Within vdW-DF-cx, a neutral Pb vacancy in Pb2SeTe [R-3m] (28-atom cell, from the pure elements) (remark: doubtful) is found to have an E_form of 2.15 eV.

A neutral vacancy on the germanium sublattice (V_Ge) (site 5 of 5) in SnGe4 [#8] (30-atom cell, Ge-rich) was studied in PET-MAD-S 1.6 (machine-learned potential), where its E_form equals 2.42 eV.